## hydroxylated ($\bar{1}$11) surface of monoclinic HfO$_2$ with terminal and bridging OH coverages of 2.3 and 2.3 nm⁻², respectively, reaction O-H* + Ru(EtCp)2 → O-Ru(EtCp)* + EtCpH (Ru(EtCp)2 = bis(ethylcyclopentadienyl)ruthenium), 1.31 nm² supercell
HSE06-D3(BJ)//r²SCAN+rVV10 results
remark: not checked against measurements
reaction energy (from the separated reactants to the adsorbed products): 0.39 eV
reaction energy (from the separated reactants to the separated products): 1.99 eV
reaction energy (from the separated reactants to the separated products, with the surface annealed): 1.66 eV
desorption energy of the gaseous product: 1.60 eV